1. hexagonal Nb₄AuSiC₂ (P6̄m2, No. 187), (112̄0)-oriented surface, 6.3 Å thick film: DFT (r2SCAN) theoretical electronic band gap 0.00 eV
2. SrLaGaO4 (I4mm), (100) surface, 3.8 Å film: HSE12 theoretical electronic band gap 4.49 eV
3. BaSrGeAs2 (P21): HSEsol theoretical electronic band gap 0.96 eV
4. hexagonal trinickel carbide (P6₃22, No. 182), (112̄0)-oriented surface, 9.0 Å thick film: HISS theoretical electronic band gap 0.00 eV
5. AuBiTe (P213), (001) surface, 6.9 Å film: DFT-PBEsol theoretical electronic band gap 0.33 eV
6. hexagonal La₆GaSb₂ (lanthanum gallium antimonide) (P6̄2m, No. 189): HISS theoretical electronic band gap 0.00 eV
7. tetragonal Y-Cu-Ag-Au compound Y₆Cu₄AgAu (I4/mmm, No. 139): r2SCAN+SOC theoretical electronic band gap 0.00 eV
8. orthorhombic Zr-Co-Ga compound ZrCoGa₂ (Cmcm, No. 63), (001)-oriented surface, 9.5 Å thick film: hybrid DFT (HSE06) theoretical electronic band gap 0.00 eV
9. orthorhombic WSi₃O₈ (Immm, No. 71): hybrid DFT (HSE06) theoretical electronic band gap 1.38 eV
10. YCuOSe (P4/nmm), (100) surface, 5.8 Å film: HISS theoretical electronic band gap 1.46 eV [lab value: bulk YCuOSe (P4/nmm): optical gap 2.58 eV (polycrystal, bulk)]
11. Ti2Au3 (I4/mmm): PBEsol+DMFT theoretical electronic band gap 0.00 eV
12. tetragonal Mg-Pt compound MgPt₈ (I4/mmm, No. 139), (110)-oriented surface, 11.7 Å thick film: DFT (r2SCAN) theoretical electronic band gap 0.00 eV
13. monoclinic RuBiO₄ (ruthenium bismuth oxide) (P2₁/c, No. 14), (001)-oriented surface, 7.3 Å thick film: hybrid DFT (HSE06) (remark: doubtful) theoretical electronic band gap 0.31 eV
14. monoclinic Y₃CoTe (yttrium cobalt telluride) (P2₁/m, No. 11), (010)-oriented surface, 9.7 Å thick film: HISS+SOC theoretical electronic band gap 0.00 eV
15. tetragonal LaYSbO₂ (I4mm, No. 107), (100)-oriented surface, 9.8 Å thick film: hybrid DFT (HSE06) theoretical electronic band gap 0.00 eV
16. orthorhombic BaSr₂Y₃Ag₃In₃ (Imm2, No. 44): DFT-PBEsol theoretical electronic band gap 0.00 eV
17. RaCoO6At (P312), (11-20) surface, 10.4 Å film: hybrid DFT (HSE06) theoretical electronic band gap 2.05 eV
18. Sr3Cu2Ge3 (Cmcm), (010) surface, 11.4 Å film: DFT (r2SCAN) theoretical electronic band gap 0.00 eV
19. monoclinic VTaC₂ (vanadium tantalum carbide) (C2/m, No. 12): DFT (r2SCAN) theoretical electronic band gap 0.00 eV
20. monoclinic GaAl₂P₂Sb (Cm, No. 8), (010)-oriented surface, 6.0 Å thick film: DFT-PBEsol theoretical electronic band gap 0.24 eV
21. Sn-Au compound SnAu, slab cut parallel to the (110) plane, thickness of about 15 Å, with substitution of the outermost Sn by Bi: sX-LDA theoretical electronic band gap 0.00 eV
22. orthorhombic Ta-Mn-Cr compound TaMn₂Cr₃ (Amm2, No. 38): DFT-PBEsol theoretical electronic band gap 0.00 eV
23. PdS (P42/mmc), (101) surface, 12.1 Å film: hybrid DFT (HSE06) theoretical electronic band gap 1.12 eV [lab value: PdS (P42/m): band gap 1.6 eV (approximate, n-type)]
24. monoclinic CsZnI₃ (cesium zinc iodide) (C2/m, No. 12): DFT (r2SCAN) theoretical electronic band gap 3.70 eV
25. monoclinic CsZnAs (cesium zinc arsenide) (C2/m, No. 12), (010)-oriented surface, 4.2 Å thick film: HSE12s theoretical electronic band gap 0.75 eV
26. tetragonal TaMo₂B₂ (tantalum molybdenum boride) (P4/mbm, No. 127): DFT-PBEsol theoretical electronic band gap 0.00 eV
27. ZrFeSb (P63mc), (10-10) surface, 11.2 Å film: DFT (r2SCAN) theoretical electronic band gap 0.00 eV
28. hexagonal Al₃PAs₂ (P6₃mc, No. 186), (101̄0)-oriented surface, 6.9 Å thick film: DFT (r2SCAN) theoretical electronic band gap 1.94 eV
29. rhombohedral LiAuH₂ (lithium gold hydride) (R3̄m, No. 166), (112̄0)-oriented surface, 11.0 Å thick film: hybrid DFT (HSE06) (remark: doubtful: the k-points may have missed a band edge, or a crossing of bands) theoretical electronic band gap 1.60 eV
30. Zr3Zn2O (P4132): DFT-PBEsol theoretical electronic band gap 0.00 eV
31. cubic La-Rh-In compound LaRh₃In₄ (Im3̄m, No. 229): HISS theoretical electronic band gap 0.00 eV
32. Pd8SnSb2 (C2/m), (110) surface, 7.8 Å film: hybrid DFT (HSE06) theoretical electronic band gap 0.00 eV